First-principles data

Compound  Space group  System  experiment  Theory  Remark  Result
AlIn4PAs4  Cm, no. 8  -  -  HSE06@PBE  -  theoretical widest gap near the Fermi level 0.937 eV; theoretical gap between filled and empty levels 0.937 eV
ZnP2O4H4  Pmma  F substituting for O (2-fold site), 1 in 16  -  optPBE-vdW  doubtful: it includes the strain energy of another functional's geometry  substitution energy 2.22 eV
GaNi9Sc2  P4/mmm, no. 123  copper incorporated on the nickel sublattice (site 3 of 4), 1 in 36  -  PBEsol  -  substitution energy 0.10 eV
SnTaSSe3  Pm, no. 6  -  -  LDA  doubtful: it includes the strain energy of another functional's geometry  formation energy -0.60 eV per atom
Pd2Te  I4/mmm, no. 139  (001) surface, 8.2 Å film  -  HSE06  -  theoretical band gap 0.00 eV
TiHf2Mg3N6  -  thin (100)-oriented layer, about 13 Å thick (on the ordered crystal's own axes), with Mn for the outermost Mg  -  HSE06  -  magnetic moment 0.41 μB per atom
Cu2AgZnLi10  C2, no. 5  -  -  HSE12  -  volume 16.1 Å³ per atom
PtSTe  P21/m, no. 11  (001) surface, 13.4 Å film  -  PBEsol  -  surface energy 0.90 J/m²
Ga5Al3As6Sb2  Pm  Te substituting for Sb (next to 1 Al and 3 Ga), 1 in 4  -  PET-OMAD-S (machine-learned potential)  -  substitution energy -0.32 eV
Ga2PAs  -  thin (0001)-oriented layer, about 13 Å thick, with In for the outermost Ga  -  LDA  -  work function 4.52 eV
ScAu5  P-62m  Cd substituting for Au (next to 10 Au and 2 Sc), 1 in 30  -  LDA  doubtful: it includes the strain energy of another functional's geometry  substitution energy -0.25 eV
CrMo2W  P4mm, no. 99  rhenium incorporated on the tungsten sublattice, 1 in 8  -  r2SCAN  -  density of states within about 0.4 eV of the Fermi level 0.615 states/eV per atom
Ni4CoFeS8  I-4m2, no. 119  bismuth incorporated on the sulfur sublattice (next to 1 Co and 3 Ni), 1 in 16  -  r2SCAN  -  density of states within about 0.4 eV of the Fermi level 0.527 states/eV per atom
FeZrSb  P63mc, no. 186  (11-20) surface, 8.6 Å film  -  PBEsol  doubtful: the cells may be in different spin or electronic states, so their differences needn't come from the stated change  magnetic moment 0.16 μB per atom
AlSr3O  Pm-3m, no. 221  chlorine incorporated on the oxygen sublattice, 1 in 8  -  PBEsol  -  substitution energy 2.53 eV
NiRb2H4  I4/mmm, no. 139  -  -  PBEsol  doubtful  hole mass (harmonic mean over directions) 8.963 m_e
ZnLi2GeS4  Pc, no. 7  antimony incorporated on the germanium sublattice, 1 in 4  undoped ZnLi2GeS4 (β, monoclinic, Pc): band gap = 3.49 eV  DSH  -  theoretical widest gap near the Fermi level 1.798 eV; theoretical gap between filled and empty levels 1.661 eV; net spin moment of the cell 1 μB; largest spin moment on one atom 0.185 μB
Zn2CuTi3  P4/mmm, no. 123  -  -  HSE06  doubtful: it includes the strain energy of another functional's geometry  formation energy -0.07 eV per atom
Al5CuRh6  Cmmm, no. 65  (010) surface, 12.6 Å film  -  PBEsol  -  density of states within about 0.2 eV of the Fermi level 0.470 states/eV per atom
CaNiPN  -  (100) film, about 7 Å thick (on the ordered crystal's own axes), with Pb for the outermost Ca  -  PBEsol  -  mean distance to the nearest neighbour 1.937 Å; height between the outermost atoms 5.715 Å; distance from a replaced site to the nearest atom of the rest of the film 2.217 Å
Zn4Pt8Sc15Zr  R3m, no. 160  -  -  PBEsol  -  density of states within about 0.4 eV of the Fermi level 0.762 states/eV per atom
Al2S3  R-3c  -  Al2S3 (P61): formation enthalpy = -724 kJ/mol (single crystal, 298 K)  PBEsol  -  formation energy -1.10 eV per atom
MoW2Nb3  P4mm, no. 99  -  -  r2SCAN  -  density of states within about 0.2 eV of the Fermi level 0.634 states/eV per atom
InFe2Ba3O9  P-3m1, no. 164  neutral iron vacancy, 30-atom cell  -  MS-B86bl  -  density of states within about 0.4 eV of the Fermi level 0.371 states/eV per atom; largest spin moment on one atom 2.456 μB